First-principles data

| formula | space group | system | method | result |
|---|---|---|---|---|
| chalcopyrite CuAlSe2 | I-42d | under uniaxial strain of -1% in the [001] direction | r2SCAN | electron effective mass 0.15 electron masses |
| Ga4 In4 Se7 Te1 | P3m1 | - | r2SCAN+D3(BJ) | volume 28 Å³ per atom |